| crystal | space group | theory | ΔE$_{f}$ [eV/atom] |
|---|---|---|---|
| HgZr$_{2}$N$_{2}$Se$_{2}$ | P$\bar{3}$m1, no. 164 | DFT-r2SCAN | -1.27 |
| KAgC$_{2}$ | P4/mmm, no. 123 | DFT-r2SCAN | 0.32 |